r²SCAN run on CsSbSr in P4/nmm, #129 finished: hole effective mass (harmonic mean over directions) = 1.097 m0, VRH shear modulus G = 7.36 GPa, E_VRH = 19.16 GPa, elastic constant C11 = 31.67 GPa, elastic constant C12 = 4.80 GPa, elastic constant C13 = 11.52 GPa
WC run on ordered ZnGe₀.₅Si₀.₅As₂ in I4̄, #82 finished: hole effective mass (harmonic mean over directions) = 0.093 m0
MS2 run on Mg₂Pb₃S₃Se₂ in R3m, #160 finished: hole effective mass (harmonic mean over directions) = 0.263 m0
r²SCAN run on Br₂Cl₃Cs₂F in P3m1, #156 (remark: doubtful) finished: hole effective mass (harmonic mean over directions) = 8.714 m0
GGA-PBEsol run on Sr2MgBi2 in Cmc21 finished: hole effective mass (harmonic mean over directions) = 0.140 m0, VRH shear modulus G = 17.04 GPa, E_VRH = 42.72 GPa, Voigt-Reuss-Hill Poisson ratio ν_VRH = 0.253, vL (polycrystal) = 2.951 km s⁻¹
HISS run on ordered Cd₀.₇₅Zn₀.₂₅S₀.₇₅Te₀.₂₅ in Cm, #8 (remark: doubtful) finished: hole effective mass (harmonic mean over directions) = 0.401 m0
r²SCAN run on ordered BaCaSnAs₀.₅P₁.₅ in Cm, #8 finished: hole effective mass (harmonic mean over directions) = 0.347 m0, energy relative to the composition-weighted average of BaCaSnAs₂ and BaCaSnP₂ in their Cmc21 forms = 6.871 meV per atom
r²SCAN run on BaISbSr in R3m, #160 finished: hole effective mass (harmonic mean over directions) = 0.672 m0